Q: What does r2SCAN meta-GGA give for NaAgTa2N4 (P1) (at 4 GPa)?
A: The largest Na–ligand distance in the first coordination shell is 2.373 angstrom and the volume strain ε_V is -3.754 %.